PBE0 predicts that Ga₁₉Sn₂P₁₅Sb₆ (space group Cm) (middle pair) (remark: doubtful: it includes the strain energy of another functional's geometry) has a pair binding energy (negative = bound) of -0.328 eV.
r²SCAN+D3(BJ) predicts that cadmium tin sulfide (CdSnS₂) (space group P4/mmm) has a density of electronic states g(E) within roughly 0.4 eV on either side of the Fermi level of 0.137 states/eV per atom.
r²SCAN+D3(BJ)-ATM predicts that the (110) face of Ti₄VGa₅ intermetallic (space group P4/mmm) (7.7 Å thick layer) (remark: doubtful: it includes the strain energy of another functional's geometry) has an E_surf of 1.8 J/m^2.
r²SCAN gives Zr substituting for W (next to 4 Ag, 4 Al and 4 Cu) in W2Ag2CuAl3 (space group P4mm) (1 in 8) a lattice parameter a of 3.807 angstrom, a lattice parameter c of 8.507 angstrom, an average bond length at the dopant site (12 nearest neighbors) of 2.832 angstrom and a relative change in mean atomic volume of 1.757 %.
r²SCAN+SOC predicts that Ge-site Sn (site 2 of 4) in tantalum vanadium germanide (Ta₅V₅Ge₆) (space group Amm2) (sublattice concentration 1/12) has a density of electronic states g(E) within roughly 0.4 eV on either side of the Fermi level of 0.603 states/eV per atom.
MS0 predicts that In2GaAlO6 (space group R-3) has an electron effective mass m* of 0.25 m0.
HSEsol predicts that S-site Bi (3-fold site) in a sheet of scandium sulfide (Sc₂S₃) (sublattice concentration 1/21) (remark: doubtful) has an electron affinity χ of 5.2 eV.
PET-OMAD-S (machine-learned potential) predicts that Cd₅HgS₂Se₄ (space group P1) has a GH of 14.18 GPa, a polycrystalline Young's modulus (Hill) of 39.06 GPa, a highest Gamma-point phonon wavenumber of the calculated cell of 267.9 cm⁻¹, a ΔE_mix vs. Cc Cd₃SSe₂ and Cc Hg₃SSe₂ of 3.900 meV per atom, an isotropic Poisson ratio (VRH) of 0.378 and a longitudinal wave speed cL in a polycrystal of 3.514 km s⁻¹.
PBEsol predicts that Pb substituting for In in InBiO2 (space group R-3m) (1 in 7) (remark: doubtful) has a substitution energy E_sub of 1.6 eV.
PET-MAD-S 1.6 (machine-learned potential) gives Sc-site As in B1 ScS (sublattice concentration 1/16) a substitution energy E_sub of 6.0 eV.
PBEsol gives the (001) face of Nb₅Ru₆Pt intermetallic (space group Immm) (19.0 Å thick layer) an E_vac − EF of 4.6 eV.
HSE06 predicts that Pd2AuSn4 (space group R-3m) has a calculated VBM–CBM gap of 0.0 eV.